DFT results

* gas-phase reaction BH3 → BH2 + H: a collision-limit estimate on ωB97M-V//PBE0-D3(BJ) with Lindemann falloff (remark: not checked against measurements) log10 of the upper limit to the rate constant in s⁻¹ at 300 °C in 100 Pa of N$_{2}$ -28.8
* cubic boron monoarsenide in F$\bar{4}$3m, Li interstitial, charge state +1, free-carrier scattering neglected, defect concentration 1 × 10²⁰ cm⁻³: r2SCAN + T-matrix and Boltzmann transport (remark: this method missed its lab check on dopants that give free carriers) mean inverse phonon lifetime at 1.5 THz from defect-induced force-constant changes alone 0.028 ns⁻¹, mean inverse phonon lifetime at 2 THz from defect-induced force-constant changes alone 0.097 ns⁻¹, mean inverse phonon lifetime at 3 THz from defect-induced force-constant changes alone 0.65 ns⁻¹, mean inverse phonon lifetime at 4 THz from defect-induced force-constant changes alone 4.3 ns⁻¹, mean inverse phonon lifetime at 6 THz from defect-induced force-constant changes alone 32 ns⁻¹, mean inverse phonon lifetime at 8 THz from defect-induced force-constant changes alone 29 ns⁻¹
* first transition state in the aqueous cleavage of the Si-O bond of Si(CH3)3-OSi(OH)3 (a cluster model of a silylated oxide or low-k film) by F⁻, 3 further explicit waters, etchant at 1 mol/L, associative path; at this point: Si-F forms: ωB97M-V/SMD//B3LYP-D4 Wiberg bond index of the Si–O bond to the leaving group 0.54, net atomic charge of the silicon centre from intrinsic atomic orbitals 1.55 e, IAO charge q(O) of the leaving atom -1.04 e, Wiberg bond index (WBI) for the incipient Si–F bond 0.21
* amorphous Si$_{3}$N$_{4}$ with 4.3×10¹⁴ cm⁻² NH$_{2}$ and 4.3×10¹⁴ cm⁻² NH, 1,3-diisopropylimidazol-2-ylidene adsorbed, 2.33 nm² periodic slab model: HSE06-D3(BJ)//r2SCAN+rVV10 (remark: not checked against measurements; one patch of a glass that a learned potential made; the slab has a lower form) adsorption energy for molecular (undissociated) adsorption, negative if favourable -1.21 eV
* amorphous In$_{2}$O$_{3}$ (a-In$_{2}$O$_{3}$), In atom (bonded to 6 O; to 5 O without the defect; 3.65 Å from the defect) at an O vacancy holding two H (charge 0; as two H on metals; the missing O was bonded to 4 In; nearest metals In at 1.8 Å, In at 2.4 Å, In at 2.5 Å, In at 3.1 Å and In at 3.7 Å): r2SCAN (remark: not checked against measurements; a learned potential made the glass; with the core hole its sign may differ) initial-state In 1s core-level shift (CLS) from the mean In binding energy in the defect-free film -0.02 eV, In 1s binding energy shift in the initial-state approximation, relative to the same atom without the defect -0.27 eV
* W (110), bare, AlCl3 adsorbed on a full inhibitor layer of aniline (bound by aniline → C6H6N* + ½ H2; 2.0 per nm²), 1.48 nm² periodic slab model: optB88-vdW//r2SCAN+rVV10 (remark: not checked against measurements) adsorption energy for molecular (undissociated) adsorption, negative if favourable -2.50 eV
* substitutional As at a top-layer Si site of the Si/Ti-terminated TiSi(210) surface, axes b < c < a: RPBE on rescaled rev-vdW-DF2 geometries (remark: the same calculation in rev-vdW-DF2 missed its lab check on pure metals) formation energy of substitutional As at the Si site relative to AsH$_{3}$(g) − 3/2 H$_{2}$(g) and Si(s) -1.31 eV, impurity segregation energy, E(this site) − E(same site type 5.0 Å deep) -1.31 eV
* p(2×2) asymmetric-dimer reconstruction of clean Si(100), C atom (bonded to 3 H and C) of intact adsorbed EtOH, coverage 0.85 × 10¹⁴ cm⁻²: r2SCAN ΔSCF on r2SCAN+rVV10 geometries (remark: not checked against measurements) core-level C 1s binding-energy shift (relative to C bonded to 3 H and C in gaseous EtOH) 0.31 eV, initial-state part of the C 1s shift (relative to C bonded to 3 H and C in gaseous EtOH) 1.86 eV, final-state (screening) part of the C 1s shift (relative to C bonded to 3 H and C in gaseous EtOH) -1.55 eV
* the gas-phase dissociative ionization e⁻ + WF5(NCO) → WF5⁺ + NCO + 2 e⁻: PBE0-D3(BJ)//ωB97X-D3(BJ) (remark: not checked against measurements) 0 K thermochemical threshold energy 12.79 eV
* bare (111)-oriented rhodium surface, O atom (bonded to C and Al, and to Rh of the surface) of intact adsorbed AlMe2(OiPr), coverage 1.01 × 10¹⁴ cm⁻²: RPBE ΔSCF on r2SCAN+rVV10 geometries (remark: not checked against measurements; partly dissociated, with a bond stretched by over 18%; at best metastable, as a reacted form is lower) core-level O 1s binding-energy shift (relative to O bonded to C and Al in gaseous AlMe2(OiPr), after adding the adsorbate-free surface's work function) -0.74 eV
* wurtzite Al0.75Sc0.25N with Y on 2.08% of the cation sites, stress-free, one quasi-random Al35Sc12YN48 cell: r2SCAN+rVV10 cell volume per cation 22.70 Å³, ratio of lattice constants c/a 1.552, mean u parameter 0.3911
* bare Mo(110) versus amorphous SiO2 with 4.1 OH per nm², initial uptake of MoCl5 after the inhibitor ethanol (100 Pa; a full layer wherever it stays), precursor at 10 Pa: transition-state theory on optB88-vdW//r2SCAN+rVV10 (no better than guessing on published processes) (remark: r2SCAN+rVV10 missed its lab check on sticking probabilities; first steps on ideal surfaces, not a film's selectivity; one patch of a glass that a learned potential made; the slab has a lower form; this approach missed its lab check on selectivity; uptake on Mo(110) is rough) log10 of the Mo(110)/SiO$_{2}$ uptake rate ratio at 250 °C 0.0
* homogeneous gas-phase silylation step ZnCl$_{2}$ + SiHCl$_{3}$ → Zn(SiCl$_{3}$)Cl + HCl: CCSD(T)//ωB97X-D3(BJ) (remark: not checked against measurements) ΔH of reaction at 298 K 94.1 kJ/mol
* wurtzite aluminium nitride in P6$_{3}$mc, Y atom occupying an Al lattice site paired with the Al vacancy, overall spin moment 2 μB when the defect charge is +1, 3 μB when it is 0, metastable arrangement when it is +1: DD-r2SCAN (remark: the same atoms are lower as another defect; may be a broken-symmetry spin state; the spin is unsure; such barriers missed their lab check, and real ones can be far lower) Marcus barrier for hole capture in charge state 0 0.14 eV
* MgO in Fm-3m, interstitial H next to interstitial H, charge -1, spin 1/2, about D2h symmetry, nucleus: H with 1 H at 1.21 Å and 4 Mg at 1.76 to 2.04 Å, part of the defect and with the most spin, mean of 2 alike: HSE06 (remark: this charge is never the stable one) ¹H HFC A$_{xx}$ (principal value of smallest magnitude) 605 MHz, ¹H principal hyperfine coupling constant (intermediate in magnitude) 606 MHz, largest-magnitude eigenvalue of A(¹H) 615 MHz
* zinc-blende gallium monoarsenide in F$\bar{4}$3m, Sr atom occupying a Ga lattice site, q = -1, Sr relaxed off-site, no electron–phonon scattering, defect density 1e20 cm⁻³: PBEsol (partly with r2SCAN force constants) + T-matrix and Boltzmann transport (remark: the same calculation in r2SCAN missed its lab check on dopants that give free carriers; from a small supercell, whose images affect the defect strongly; rough, as an atom is too loosely held to be harmonic) phonon thermal conductivity at 300 K with the defect's mass mismatch but unchanged force constants 34.9 W/mK